When Fe_Ga near the SiO2/GaN heterointerface on the polar faces (3.2 Å into the GaN from interface 1, the Ga face, (0001), of GaN against SiO2) is calculated with HSE06 (remark: one site in one model; one charge is only metastable), the +1/0 trap level above the GaN valence band edge is -0.11 eV.

We ran HISS on an O vacancy with added NH near the interface of Al2SiO5 on GaN(0001) (0.8 Å into the amorphous Al2SiO5 from interface 1, the Ga face, (0001), of GaN against Al2SiO5) (remark: one site in one model; a metastable level in HSE06; the same calculation in HSE06 missed its lab check) and found that its +2/+1 trap level above the GaN valence band edge is 1.86 eV and its +1/0 trap level above the GaN valence band edge is 1.13 eV.

When an N dangling bond (two Si back-bonds) with Se at the N site, near the polar-face Si3N4/GaN interface (2.5 Å into the amorphous Si3N4 from interface 2, the N face, (000-1), of GaN against Si3N4) is calculated with TASK (remark: one site in one model; the same calculation in HSE06 missed its lab check), the +1/0 trap level above the GaN valence band edge is 1.14 eV.